We ran LDA on Sn-site Al (4-fold site) in tin(II) sulfide (SnS) (Amm2, no. 38) (doped with 16.7% aluminum) (remark: doubtful: the cells may differ in a second way, such as a distortion that only some of them made, so their differences needn't come from the stated change) and found that its electronic DOS in a window of about ±0.4 eV centered on the Fermi energy is 0.213 states/eV per atom.

When Ag2Ga3Sn3 (C222) is calculated with HSE06 (remark: doubtful: it relaxed to a cell whose proportions differ from the given one's by over 8%), the electronic DOS in a window of about ±0.4 eV centered on the Fermi energy is 0.343 states/eV per atom.

When Pt4TiSe5Te5 (P3m1, no. 156) is calculated with rVV10, the electronic DOS in a window of about ±0.4 eV centered on the Fermi energy is 0.458 states/eV per atom, the spin polarization near the Fermi level is 9.00 % and the largest atomic spin magnetic moment is 0.203 μB.

We ran optPBE-vdW on W-site La in delta-tungsten mononitride (doped with 25% lanthanum) and found that its electronic DOS in a window of about ±0.4 eV centered on the Fermi energy is 0.354 states/eV per atom.

When Zr-site Li in zirconium monosulfide (ZrS) (P4/nmm, no. 129) (doped with 6.25% lithium) is calculated with HSE12s, the electronic DOS in a window of about ±0.4 eV centered on the Fermi energy is 0.432 states/eV per atom.

We ran HSE06 on InCu2Ba (R-3m, no. 166) and found that its electronic DOS in a window of about ±0.4 eV centered on the Fermi energy is 0.432 states/eV per atom.

We ran PBEsol on a Sc substitutional (14-fold site) in titanium (Ti) (P6/mmm, no. 191) (1/36 substitution) and found that its electronic DOS in a window of about ±0.4 eV centered on the Fermi energy is 1.120 states/eV per atom.

When Al7Ag2Y2Sr (C2/m, no. 12) is calculated with HSE06, the electronic DOS in a window of about ±0.4 eV centered on the Fermi energy is 0.333 states/eV per atom.

We ran PBEsol on Pt-site Pb (next to 2 Cu and 10 Pt) in CuPt7 (Fm-3m, no. 225) (doped with 14.3% lead) and found that its electronic DOS in a window of about ±0.4 eV centered on the Fermi energy is 0.708 states/eV per atom.

We ran MS-B86bl on GaAgMg2Ba (I4mm, no. 107) and found that its electronic DOS in a window of about ±0.4 eV centered on the Fermi energy is 0.652 states/eV per atom.

We ran vdW-DF-C09 on a neutral C vacancy (site 2 of 2) in Ti6TaAlC4 (P-6m2) (48-atom cell) and found that its electronic DOS in a window of about ±0.4 eV centered on the Fermi energy is 0.519 states/eV per atom.

We ran r2SCAN+D3(BJ)-ATM+SOC on a neutral Bi monovacancy in BiInAg (F-43m, no. 216) (24 atoms per supercell) and found that its electronic DOS in a window of about ±0.4 eV centered on the Fermi energy is 0.420 states/eV per atom.

We ran HSE06 on Pd3RuSiGe3 (Pm, no. 6) and found that its electronic DOS in a window of about ±0.4 eV centered on the Fermi energy is 0.218 states/eV per atom.

When Ca-site Ba in CoCa2C (I-42d, no. 122) (1/12 substitution) is calculated with HSE06, the electronic DOS in a window of about ±0.4 eV centered on the Fermi energy is 0.493 states/eV per atom.

When neutral Hf on the Ti site (site 1 of 4) in Ti4ZrHfN6 (P3m1, no. 156) (48 atoms per supercell) is calculated with PBEsol, the electronic DOS in a window of about ±0.4 eV centered on the Fermi energy is 0.382 states/eV per atom.

We ran r2SCAN+D3(BJ) on a neutral Si monovacancy (6-fold site) in Sc3Si5 (P1, no. 1) (32 atoms per supercell) and found that its electronic DOS in a window of about ±0.4 eV centered on the Fermi energy is 0.342 states/eV per atom.

When a neutral Cs monovacancy (3-fold site) in CdAuCs2O (P-1, no. 2) (30 atoms per supercell) is calculated with GAM, the electronic DOS in a window of about ±0.4 eV centered on the Fermi energy is 0.172 states/eV per atom.

When Nb3Ni (Pm-3n) is calculated with r2SCAN+rVV10, the electronic DOS in a window of about ±0.4 eV centered on the Fermi energy is 1.086 states/eV per atom.

When Sn2Rh3Ca (P6mm, no. 183) is calculated with MS-PBEl, the electronic DOS in a window of about ±0.4 eV centered on the Fermi energy is 0.491 states/eV per atom.

We ran r2SCAN+SOC on Mo4Ta3Ti (P4/mmm, no. 123) and found that its electronic DOS in a window of about ±0.4 eV centered on the Fermi energy is 0.989 states/eV per atom.

When a neutral Ca monovacancy in Mg5Ca2As3N2 (I4/mmm, no. 139) (24 atoms per supercell) is calculated with SG4, the electronic DOS in a window of about ±0.4 eV centered on the Fermi energy is 0.583 states/eV per atom.

We ran HISS on Pt-site Al (4-fold site) in HfPt3La2Ge4 (P-4m2, no. 115) (doped with 16.7% aluminum) and found that its electronic DOS in a window of about ±0.4 eV centered on the Fermi energy is 0.321 states/eV per atom.

We ran HISS on Ti5Si3O (P63/mcm, no. 193) and found that its electronic DOS in a window of about ±0.4 eV centered on the Fermi energy is 0.336 states/eV per atom.

When Nb-site Ta (site 1 of 2) in Mo4Nb3Ti (Pmmm, no. 47) (1/12 substitution) is calculated with PBEsol, the electronic DOS in a window of about ±0.4 eV centered on the Fermi energy is 0.927 states/eV per atom.

When Zr-site Y in ordered Zr0.5Ti0.5Te2 (P2/m, no. 10) (1/4 substitution) is calculated with LDA, the electronic DOS in a window of about ±0.4 eV centered on the Fermi energy is 0.406 states/eV per atom.

We ran HSE06 on Ga2In (Fd-3m, no. 227) (remark: doubtful) and found that its electronic DOS in a window of about ±0.4 eV centered on the Fermi energy is 0.440 states/eV per atom.

When Si-site Ge in GaTi6Si (P-6m2, no. 187) (1/6 substitution) is calculated with PBEsol, the electronic DOS in a window of about ±0.4 eV centered on the Fermi energy is 0.978 states/eV per atom.

When InAg3 (C2/m, no. 12) is calculated with HISS, the electronic DOS in a window of about ±0.4 eV centered on the Fermi energy is 0.252 states/eV per atom.

When ordered In0.25Ga0.75Se (Pm-3m, no. 221) is calculated with r2SCAN, the electronic DOS in a window of about ±0.4 eV centered on the Fermi energy is 0.354 states/eV per atom.

We ran PBEsol on Ga2Rh3Ca (P6/mmm, no. 191) and found that its electronic DOS in a window of about ±0.4 eV centered on the Fermi energy is 0.604 states/eV per atom.

When Rh-site Ru (11-fold site) in Rh6SrSb3As (P-6m2, no. 187) (1/18 substitution) is calculated with LDA, the electronic DOS in a window of about ±0.4 eV centered on the Fermi energy is 0.481 states/eV per atom.

When N-site O in GaInHf4N2 (P-6m2, no. 187) (1/8 substitution) is calculated with LDA, the electronic DOS in a window of about ±0.4 eV centered on the Fermi energy is 0.348 states/eV per atom.